DFT results

Within r2SCAN ΔSCF on HSE06 geometries, an O atom (bonded to 1 Si at 1.65 Å, 1 Hf at 2.12 Å and 1 Zr at 2.43 Å; 4.7 Å from the defect's centre; 0.8 Å into the amorphous SiO2 from the SiO2/Hf0.5Zr0.5O2 interface nearest the channel's lower face) at interstitial H (charge +1; 1.2 Å into the amorphous SiO2 from the SiO2/Hf0.5Zr0.5O2 interface nearest the channel's lower face) in a stack of Hf$_{0.5}$Zr$_{0.5}$O$_{2}$/SiO$_{2}$ bilayer on (001) silicon (remark: atoms' shifts narrowly missed their lab check; one small model of the interface; a final state kept from drawing electrons into an empty level) is found to have an O 1s core-electron binding energy (CEBE) minus its mean inside the amorphous SiO$_{2}$ on the channel's top face without the defect of -0.41 eV.
An O atom (bonded to 3 Al at 1.77 to 1.84 Å; 2.6 Å from the defect's centre; 3.8 Å into the amorphous Al2O3 from the other interface) at an O vacancy (charge +2; 5.2 Å into the amorphous Al2O3 from the interface) in a stack of amorphous ZrO$_{2}$ film on amorphous Al$_{2}$O$_{3}$ was studied in r2SCAN ΔSCF on HSE06 geometries (remark: atoms' shifts narrowly missed their lab check; one small model of the interface; includes a wider rearrangement of the stack), where its ΔE$_{B}$(O 1s) relative to the same atom in the defect-free system equals 0.55 eV.
A Na–H defect pair (Na$_\text{Sr}$–H$_\text{i}$) in tetragonal SrTiO$_{3}$ in I4/mcm, #140 (charge 0, atom: O with 1 H at 0.97 Å, 2 Ti at 2.11 Å and 3 Sr at 2.75 to 3.08 Å, 1.0 Å from the defect) was studied in PBEsol ΔSCF on r2SCAN geometries (remark: such values missed their lab check), where its O 1s binding energy shift with respect to the corresponding site in the pristine bulk equals 2.04 eV and its O 1s BE shift referenced to the mean over O sites in the pristine host equals 2.03 eV.
An O atom (bonded to 3 Hf at 1.98 to 2.27 Å; 3.7 Å from the defect's centre; 2.1 Å into the amorphous HfO2 from the interface) at an O vacancy (charge +2; 2.7 Å into the amorphous HfO2 from the interface) in a stack of Si(001)–HfO$_{2}$ interface was studied in PBEsol ΔSCF on HSE06 geometries (remark: atoms' shifts narrowly missed their lab check; one small model of the interface; includes a wider rearrangement of the stack; atoms move off their sites), where its O 1s XPS peak shift toward higher binding energy from the average position inside the amorphous HfO$_{2}$ before the defect is introduced equals 0.27 eV, its initial-state component of the O 1s binding-energy shift, referenced to the average peak position inside the pristine a-HfO$_{2}$ equals 0.42 eV and its O 1s CLS, screening part (ref. mean line inside defect-free a-HfO$_{2}$) equals -0.15 eV.
Within LAK ΔSCF on r2SCAN geometries, an O atom (neighbours Ga at 1.84 Å (which has 4 O), Ga at 1.90 Å (4 O), Ga at 1.91 Å (4 O); 2.87 Å from the defect) at an O vacancy holding one H (charge +1; as H on metal; the missing O was bonded to 1 Ga and 2 Zn; nearest metals Zn at 1.6 Å, Zn at 1.9 Å, Ga at 2.8 Å, Ga at 3.2 Å and Ga at 3.4 Å) in amorphous Ga-Zn oxide (Ga:Zn = 1:1) (remark: not checked against measurements; a learned potential made the glass; includes a lasting rearrangement of the glass; without the cell's charged background, about 0.2 eV higher per unit of positive charge) is found to have a ΔBE(O 1s) relative to the O mean in the defect-free film of 0.65 eV.
Within PBEsol ΔSCF on HSE06 geometries, an O atom (bonded to 1 Zn at 1.94 Å and 3 In at 2.13 to 2.21 Å; 3.2 Å from the defect's centre; 3.0 Å into the amorphous InGaZnO4 from the interface) at an O vacancy with added N (charge -1; 0.1 Å into the amorphous InGaZnO4 from the interface) in a stack of amorphous Al$_{2}$O$_{3}$ film on amorphous InGaZnO$_{4}$ (remark: atoms' shifts narrowly missed their lab check; one small model of the interface; includes a wider rearrangement of the stack) is found to have an O 1s XPS peak shift toward higher binding energy from the average position inside the amorphous InGaZnO$_{4}$ before the defect is introduced of -0.38 eV, an initial-state component of the O 1s binding-energy shift, referenced to the average peak position inside the pristine a-InGaZnO$_{4}$ of -0.37 eV and an O 1s CLS, screening part (ref. mean line inside defect-free a-InGaZnO$_{4}$) of -0.01 eV.
Within r2SCAN ΔSCF, an O atom (neighbours Ga at 1.79 Å (which has 4 O), In at 2.00 Å (4 O); 2.5 Å from the defect) at an O vacancy (charge +2; the missing O was bonded to 4 Ga; nearest metals Ga at 2.2 Å, Ga at 2.3 Å, Ga at 3.1 Å, Ga at 3.1 Å and Ga at 3.1 Å) in a-InGaO (In:Ga = 1:5) (remark: not checked against measurements; a learned potential made the glass; includes a lasting rearrangement of the glass; without the cell's charged background, about 0.2 eV higher per unit of positive charge) is found to have a ΔBE(O 1s) relative to the O mean in the defect-free film of -1.01 eV.
An O atom (bonded to 3 Al at 1.82 to 1.88 Å; 4.3 Å from the defect's centre; 4.4 Å into the amorphous Al2O3 from the interface at the N face (000-1) of GaN) at interstitial H (charge +1; 2.6 Å into the amorphous Al2O3 from the interface at the Ga face (0001) of GaN) in a stack of GaN(0001) with an overlayer of Al$_{2}$O$_{3}$ was studied in PBEsol ΔSCF on HSE06 geometries (remark: atoms' shifts narrowly missed their lab check; one small model of the interface; the glass has partly ordered), where its ΔE$_{B}$(O 1s) relative to the same atom in the defect-free system equals 0.29 eV, its initial-state component of the O 1s CLS vs. the same atom in the defect-free cell equals 0.29 eV and its final-state (screening) contribution to the O 1s binding energy shift relative to the same atom in the defect-free structure equals 0.00 eV.
An O atom (in C4H10AlO4; bonded to O and Al) of the adsorbed product of the step O-AlMe(OiPr)* + O3 → O-Al(OiPr)(OOOMe)* (earlier: AlMe2(OiPr) monomer binds at O-H and loses Me as CH4) on hydroxylated α-Al$_{2}$O$_{3}$(0001) (15.3 bridging OH/nm²) (surface concentration Γ = 0.73 nm⁻²) was studied in PBEsol ΔSCF on r2SCAN+rVV10 geometries (remark: not checked against measurements; the product may have lower forms), where its O 1s binding energy shift relative to O bonded to O in gas-phase O$_{3}$ equals -5.44 eV.
Within HSE06 ΔSCF on r2SCAN geometries, an O atom (of a hydroxyl; neighbours In at 2.21 Å (which has 6 O), In at 2.24 Å (6 O), In at 2.25 Å (6 O); H at 0.969 Å; 0.97 Å from the defect) at two interstitial H from a split H2 (charge 0; as one H on metal and a hydroxyl; the metals nearest to either H are In at 1.7 Å, In at 2.7 Å, In at 2.8 Å, In at 2.9 Å and In at 3.2 Å) in glassy In$_{2}$O$_{3}$ (remark: a learned potential made the glass; includes a lasting rearrangement of the glass) is found to have a ΔBE(O 1s) relative to the O mean in the defect-free film of 1.92 eV.
Within r2SCAN ΔSCF on HSE06 geometries, an O atom (bonded to 1 Ti at 1.74 Å, 1 Al at 1.97 Å and 1 In at 2.44 Å; bonded to the added Ti; 0.7 Å into the amorphous In3GaZn2O8 from the interface) at Ti on In's site with added H (charge +2; 1.9 Å into the amorphous In3GaZn2O8 from the interface) in a stack of amorphous Al$_{2}$O$_{3}$ film on amorphous In$_{3}$GaZn$_{2}$O$_{8}$ (remark: atoms' shifts narrowly missed their lab check; one small model of the interface) is found to have an O 1s XPS peak shift toward higher binding energy from the average position inside the amorphous In$_{3}$GaZn$_{2}$O$_{8}$ before the defect is introduced of 0.57 eV.
Within HSE06 ΔSCF on r2SCAN geometries, an Al–Li defect pair (AlGa–LiGa) in monoclinic Ga$_{2}$O$_{3}$ (charge -2, on the Ga site with 6 O at 1.94 to 2.07 Å, atom: O with 1 Ga at 1.79 Å, 1 Al at 1.80 Å and 1 Li at 2.03 Å, 1.8 Å from the defect) (remark: such values missed their lab check) is found to have an O 1s binding energy shift with respect to the corresponding site in the pristine bulk of -1.77 eV and an O 1s BE shift referenced to the mean over O sites in the pristine host of -2.00 eV.
Within PBEsol ΔSCF on HSE06 geometries, an O atom (bonded to 1 Si at 1.62 Å and 2 Hf at 2.21 to 2.30 Å; 2.2 Å from the defect's centre; 5.3 Å into the amorphous HfSiO4 from the interface) at an O vacancy (charge 0; 5.7 Å into the amorphous HfSiO4 from the interface) in a stack of Si(001)–HfSiO$_{4}$ interface (remark: atoms' shifts narrowly missed their lab check; one small model of the interface) is found to have an O 1s XPS peak shift toward higher binding energy from the average position inside the amorphous HfSiO$_{4}$ before the defect is introduced of -0.55 eV, an initial-state component of the O 1s binding-energy shift, referenced to the average peak position inside the pristine a-HfSiO$_{4}$ of -0.29 eV and an O 1s CLS, screening part (ref. mean line inside defect-free a-HfSiO$_{4}$) of -0.26 eV.
A Na–Y defect pair (NaSn–YSn) in α-SnO (charge 0, atom: O with 2 Sn at 2.15 to 2.16 Å, 1 Y at 2.16 Å and 1 Na at 2.34 Å, 2.2 Å from the defect) was studied in r2SCAN ΔSCF (remark: such values missed their lab check), where its O 1s core-electron binding energy shift (ΔCEBE) relative to the pristine lattice equals -0.30 eV, its initial-state contribution to the O 1s core-level shift relative to the perfect crystal equals -0.62 eV and its core-hole screening component of the oxygen 1s XPS chemical shift vs. the defect-free crystal equals 0.32 eV.
Within r2SCAN ΔSCF on HSE06 geometries, an O atom (bonded to 2 Si at 1.61 to 1.65 Å with an angle of 142°; 2.7 Å from the defect's centre; 1.0 Å into the amorphous SiO2 from the interface) at an O vacancy with added N (charge 0; spin moment 1 μB; 1.8 Å into the amorphous SiO2 from the interface) in a stack of amorphous InGaZnO$_{4}$ capped with amorphous SiO$_{2}$ (model no. 2) (remark: atoms' shifts narrowly missed their lab check; one small model of the interface; the mean of any spin-split line; includes this model's interface dipole) is found to have an O 1s XPS peak shift toward higher binding energy from the average position inside the amorphous InGaZnO$_{4}$ before the defect is introduced of 1.34 eV.
An Y–H defect pair (Y$_\text{Hf}$–H$_\text{i}$) in hafnium zirconium oxide (HfZrO$_{4}$) in Pc, #7 (polar orthorhombic phase, Hf and Zr in alternate (001) planes, charge -2, atom: O with 2 Zr at 2.08 to 2.32 Å, 1 Hf at 2.18 Å, 1 Y at 2.23 Å and 2 O at 2.42 to 2.44 Å, 2.2 Å from the defect) was studied in PBEsol ΔSCF on r2SCAN geometries (remark: such values missed their lab check), where its O 1s binding energy shift with respect to the corresponding site in the pristine bulk equals -0.38 eV and its O 1s BE shift referenced to the mean over O sites in the pristine host equals -0.61 eV.